First-principles data

* ferroelectric orthorhombic HfO2, complex of Si at the Hf position and Si at the Hf position, charge -1, spin 1/2, about C1 symmetry, nucleus: O with 3 Hf at 2.07 to 2.12 Å, 2.85 Å from the atom with the most spin: r²SCAN on HSE06 geometries (remark: this charge is never the stable one; the electron may be partly the host's own; in a test radical the isotropic part was over 25% off the all-electron value) isotropic ¹⁷O hyperfine coupling a -50.2 MHz, axial ¹⁷O hyperfine coupling b (A∥ = a + 2b) -7.02 MHz
* baddeleyite (ZrO2), complex of Ti at the Zr position and C at the O position, charge -1, spin 1/2, on the O site with 4 Zr at a mean 2.21 Å, about C1 symmetry, nucleus: O with 1 Ti at 2.02 Å and 2 Zr at 2.06 to 2.13 Å, 2.74 Å from the atom with the most spin: r²SCAN on HSE06 geometries (remark: this charge is never the stable one; in a test radical the isotropic part was over 25% off the all-electron value) isotropic ¹⁷O hyperfine coupling a -7.42 MHz, axial ¹⁷O hyperfine coupling b (A∥ = a + 2b) -2.53 MHz